| crystal | symmetry | case | functional | remark | result |
|---|---|---|---|---|---|
| BiSbTe3 | P2/m | interstitial Ru, an ordered alloy | r2SCAN+rVV10 with HSE06 band edges | an unsure finite-size correction; a lower state may be missing; this method missed its lab check on levels | ZPL (e⁻ capture at q = -1) 0.30 eV; Franck-Condon shift dFC for capture of an electron by a center of charge -1 0.10 eV; PL FWHM (300 K, electron capture, initial charge -1) 0.17 eV |
| ordered Ga₀.₂₅Al₀.₇₅P | No. 215 | point defect As(Al), alloy with an ordered atomic arrangement | DD-RSH-CAM | - | ZPL (e⁻ capture at q = +2) 1.33 eV; Franck-Condon shift dFC for capture of an electron by a center of charge +2 0.23 eV; ⟨ħω⟩ (e⁻ capture, initial q = +2) 42 meV; lower bound on the electron–phonon coupling strength (Huang–Rhys S) for electron capture at defect charge +2 5.4; classical electron capture barrier ΔEb (initial charge +2) 1.35 eV; PL band maximum ħω_max for radiative capture of a CBM electron in charge state +2 1.11 eV |